First-principles data

When a nearest-neighbor C$_\text{O}$–Sr$_\text{Hf}$ pair in m-HfO$_{2}$ (charge -1, spin 1/2, on the O site with 3 Hf at a mean 2.08 Å, about C1 symmetry, nucleus: Hf with 7 O at 2.05 to 2.21 Å, 3.04 Å from the atom with the most spin) is calculated with PBEsol on HSE06 geometries, the Voronoi atomic spin population ρ is 0.012 electrons.